Within HSE06, AgNb3O8 (silver niobium oxide) in P2_1/c is found to have a calculated least direct gap of 3.32 eV and a calculated band gap with spin-orbit coupling of 3.20 eV.
Within the study of adsorption in HSE06+D4 (starting from r2SCAN's structures), the (110) surface of Ti2PdCu2 intermetallic in Immm is found to have an adsorption energy of Cl by HSE06+D4 of -2.632 eV.
CdAl4P4Se in R3m was studied in r2SCAN+rVV10, where its volume equals 21.6 Å³ per atom.
A neutral O vacancy in Ga2Si2O7 in P21/c (O-rich) was studied in r2SCAN, where its defect formation energy equals 4.98 eV.
GdV2O4 (gadolinium vanadium oxide) in Pnma was studied in HSE06, where its volume equals 11.0 Å³ per atom.
The (211) surface of YMgRhIn3 intermetallic in Pmma was studied in RPBE, where its adsorption energy of O by RPBE equals -1.25 eV.
Within r2SCAN, CuMgV2O7 in P2/c is found to have a shear modulus of 36 GPa and a Young's modulus of 95 GPa.
Within r2SCAN, the (010) surface of beta-tin tetraborate is found to have a surface energy of 0.58 J/m².